First-principles data

compound, space group, system, theory, remark, result
rhombohedral TiCs₂Br₃I₃, R3m, -, WC, doubtful: it includes the strain energy of another functional's geometry, formation energy from the elements -1.51 eV per atom
Co5Pd, Amm2, "+3% biaxial strain in the (001) plane, other dimensions held", DFT-PBEsol, -, electronic DOS in a window of about ±0.4 eV centered on the Fermi energy 1.038 states/eV per atom; spin polarisation in the vicinity of the Fermi level -68.18 %; highest spin magnetic moment among all atomic sites 1.783 Bohr magnetons; half-trace of the in-plane stress tensor (compression negative) 13.57 GPa
orthorhombic SiS2, Ibam, "+2.4% biaxial strain in the (001) plane, other dimensions held", PBE+D3(BJ), -, ε(0) 5.2
hexagonal SnZnSc₂O₆, P6̄m2, under 2 GPa, hybrid DFT (HSE06), -, theoretical band-gap energy 1.64 eV
TiSiO4, F-43m, -, SCAN, -, average electron effective mass 4.01 m₀
orthorhombic Ti₄HfC₂N₃, Imm2, -, PET-OMat-S (machine-learned potential), without LO-TO splitting, maximum zone-center phonon frequency (no LO-TO splitting) 663 cm^-1
rock salt InN, Fm3̄m, -, WC, doubtful, electronic DOS in a window of about ±0.2 eV centered on the Fermi energy 0.022 states/eV per atom
monoclinic ordered Ga₀.₂₅Al₀.₇₅N, Cm, -0.5% isotropic strain within the (001) plane, PET-OMAD-S (machine-learned potential), -, strain energy 0.605 meV atom⁻¹; half-trace of the in-plane stress tensor (compression negative) -1.831 GPa